{"formula": "V", "sg": "Im-3m", "case": "at 5 GPa", "xc": "DFT-PBEsol", "calculated E_g [eV]": 0.00, "expt.": "V (Im-3m) at ambient pressure: band gap = 0 eV (a metal, no gap)"}